{"formula": "LaIrIn2", "sg": "Cmcm", "xc": "DFT-PBE", "formation energy [eV per atom]": -0.6}
{"formula": "Cs3SbSe4", "sg": "I-43m", "xc": "r²SCAN+rVV10", "net magnetic moment [μB per atom]": 0.0}
{"formula": "monoclinic Na5VO4(SO4)", "sg": "Pc, #7", "xc": "DD-r²SCANH", "excess of the least direct gap over the band gap by DD-r2SCANH [eV]": 0.02}
{"formula": "monoclinic LiSrGaP2", "sg": "P21/c, #14", "xc": "DFT-PBE", "volume [Å³ per atom]": 21}
{"formula": "MgTh2N3I", "sg": "P-3m1", "xc": "r²SCAN+rVV10", "formation energy [eV per atom]": -1.6}
{"formula": "VBeAl2", "sg": "P4/nmm", "xc": "DFT-PBE", "volume [Å³ per atom]": 13}
{"formula": "orthorhombic YAlO3", "sg": "Pnma, #62", "xc": "DD-RSH-CAM with spin-orbit coupling", "calculated excess of the least direct gap over the band gap by DD-RSH-CAM [eV]": 0.00}
{"formula": "Ti3HgN", "sg": "Pm-3m", "xc": "DFT-r2SCAN", "remark": "the magnetic order is undecided", "largest atomic moment [μB]": 0.32, "magnetisation [T]": 0.23, "size of the spin polarisation at Fermi level [%]": 17, "lead of parallel spins over the best other order [meV per magnetic atom]": 2.5}
{"formula": "hexagonal MoS2", "sg": "P63/mmc, #194", "xc": "HSE06+D3", "net magnetic moment [μB per atom]": 0.0}
{"formula": "trigonal Re5OsC2", "sg": "P-3m1, #164", "xc": "DFT-r2SCAN", "bulk modulus [GPa]": 415}
{"formula": "LiCr2O4", "sg": "P2/m", "xc": "r²SCAN+U", "net magnetic moment [μB per atom]": 0.7}
{"formula": "tetragonal CoB2O4", "sg": "I-4, #82", "xc": "r²SCAN+U", "density [g/cm³]": 4.09, "energy above competing phases [meV/atom]": 49}
{"formula": "rhombohedral U3AsP3", "sg": "R3c, #161", "xc": "DFT-r2SCAN", "net magnetic moment [μB per atom]": 0.9}
{"formula": "Ti3BC", "sg": "R-3m", "xc": "DFT-r2SCAN", "net magnetic moment [μB per atom]": 0.0}
{"formula": "hexagonal SbCl5", "sg": "P63/mmc, #194", "xc": "r²SCAN+D4", "formation energy [eV per atom]": -0.9}
{"formula": "monoclinic KCuMnF6", "sg": "P2/m, #10", "xc": "DFT-r2SCAN", "formation energy [eV per atom]": -2.6}
{"formula": "CuMn2Cl6", "sg": "C2/m", "xc": "r²SCAN+U", "density [g/cm³]": 3.36, "energy above competing phases [meV/atom]": 67, "states at Fermi level [per eV per atom]": 0.04}
{"formula": "hexagonal URe3B2", "sg": "P6/mmm, #191", "xc": "DFT-r2SCAN", "formation energy [eV per atom]": -0.2}
{"formula": "triclinic (H3O)Rb2(HSO4)(SO4)·H2O", "sg": "P1, #1", "xc": "DFT-r2SCAN", "calculated least direct gap [eV]": 5.57}
{"formula": "hexagonal Rb3P", "sg": "P63/mmc, #194", "xc": "LAK", "volume [Å³ per atom]": 40}
{"formula": "hexagonal CaY2Ni2", "sg": "P63/mmc, #194", "xc": "r²SCAN+rVV10", "volume [Å³ per atom]": 27}
{"formula": "tetragonal Na2Mn3S4", "sg": "I-42m, #121", "xc": "DFT-r2SCAN", "remark": "the magnetic order is undecided", "net magnetic moment [μB per atom]": 0.6}
{"formula": "tetragonal Li5TaO5", "sg": "I-4, #82", "xc": "PBEsol, Reuss's bound at 300 K", "Reuss bulk modulus at 300 K by PBEsol [GPa]": 83.9}
{"formula": "rhombohedral NaYO2", "sg": "R3m, #160", "xc": "DFT-HSE06", "net magnetic moment [μB per atom]": 0.0}